Au3CuIn, (100)-oriented film, ~8 Å thick, indexed on the ordered crystal's axes, outermost In replaced by Sn; HSE06; electronic DOS in a window of about ±0.2 eV centered on the Fermi energy 0.319 states/eV per atom
Ta2WB2 (P4/mbm); r²SCAN; electronic DOS in a window of about ±0.2 eV centered on the Fermi energy 0.214 states/eV per atom
Rh2In2Sn (P-3m1), (10-10) facet, 11.5 Å thin film; LDA; electronic DOS in a window of about ±0.2 eV centered on the Fermi energy 0.586 states/eV per atom
Ru2Si (C2/m), (100) surface, 19.4 Å film; r²SCAN; electronic DOS in a window of about ±0.2 eV centered on the Fermi energy 0.704 states/eV per atom
Ag3InSn2 (Cmcm), (010) facet, 12.8 Å thin film; GGA-PBEsol (remark: doubtful); electronic DOS in a window of about ±0.2 eV centered on the Fermi energy 0.352 states/eV per atom
TlSe-type InGaSe2 (I4/mcm); PBEsol+D3; electronic DOS in a window of about ±0.2 eV centered on the Fermi energy 0.115 states/eV per atom
LuFe4Ge2, (100)-oriented film, approx. thickness 10 Å, Sn instead of the outermost Ge; GGA-PBEsol; electronic DOS in a window of about ±0.2 eV centered on the Fermi energy 0.801 states/eV per atom; spin polarization near the Fermi level -14.29 %; maximum site-projected spin moment 2.137 μB
HfZrNbS6 (P312), sheet, 4 layers; rVV10; electronic DOS in a window of about ±0.2 eV centered on the Fermi energy 0.521 states/eV per atom
CrCo5Ga4 (P4/mmm); optB86b-vdW; electronic DOS in a window of about ±0.2 eV centered on the Fermi energy 0.639 states/eV per atom; spin polarization near the Fermi level 51.41 %; maximum site-projected spin moment 1.481 μB
Hf3ZrCN2 (R3m), (11-20) facet, 6.4 Å thin film; HSE06; electronic DOS in a window of about ±0.2 eV centered on the Fermi energy 0.393 states/eV per atom
Mg4RhCu (I422), (100) surface, 9.5 Å film; rMS-RPBEl; electronic DOS in a window of about ±0.2 eV centered on the Fermi energy 0.402 states/eV per atom
Ru3Ga2Al, (010)-oriented film, film thickness ~13 Å, {110}-oriented with respect to the parent cubic axes; GGA-PBEsol; electronic DOS in a window of about ±0.2 eV centered on the Fermi energy 1.015 states/eV per atom
Sc4In2O (I4/mmm), (001) facet, 15.1 Å thin film; r2SCAN+D3(BJ)-ATM; electronic DOS in a window of about ±0.2 eV centered on the Fermi energy 0.479 states/eV per atom
Pt2PdB (Cmcm), (100) surface, 5.1 Å film; HSE12s; electronic DOS in a window of about ±0.2 eV centered on the Fermi energy 0.321 states/eV per atom
Cs2NbCl4I2 (I4/mmm), (100) facet, 3.9 Å thin film; optB88-vdW; electronic DOS in a window of about ±0.2 eV centered on the Fermi energy 1.599 states/eV per atom
CrB-type YGe, (100) facet, 6.4 Å thin film; r2SCAN+rVV10; electronic DOS in a window of about ±0.2 eV centered on the Fermi energy 1.058 states/eV per atom
Mg4Ag5Sn (P4/mmm); GGA-PBEsol; electronic DOS in a window of about ±0.2 eV centered on the Fermi energy 0.278 states/eV per atom
V2Pt3Zn (P4/mmm), (110) surface, 3.8 Å film; BLYP; electronic DOS in a window of about ±0.2 eV centered on the Fermi energy 1.179 states/eV per atom
ZrInSn (Cmcm), (001) surface, 10.4 Å film; HSEsol (remark: doubtful); electronic DOS in a window of about ±0.2 eV centered on the Fermi energy 0.346 states/eV per atom
MgZr (P4/nmm), (001) facet, 9.5 Å thin film; GGA-PBEsol; electronic DOS in a window of about ±0.2 eV centered on the Fermi energy 1.395 states/eV per atom
Hf4NbN5 (I4/m), (001) facet, 9.0 Å thin film; GAM; electronic DOS in a window of about ±0.2 eV centered on the Fermi energy 0.409 states/eV per atom
HfPdCuIn (F-43m); TM; electronic DOS in a window of about ±0.2 eV centered on the Fermi energy 0.384 states/eV per atom; ⟨v_F⟩ 5.060 10⁵ m/s
ordered ScAs0.5Sb0.5 (R-3m); GGA-PBEsol; electronic DOS in a window of about ±0.2 eV centered on the Fermi energy 0.196 states/eV per atom; ⟨v_F⟩ 6.681 10⁵ m/s
Mg3HfAu4 (P4/mmm), (110) facet, 11.4 Å thin film; r2SCAN+SOC; electronic DOS in a window of about ±0.2 eV centered on the Fermi energy 0.498 states/eV per atom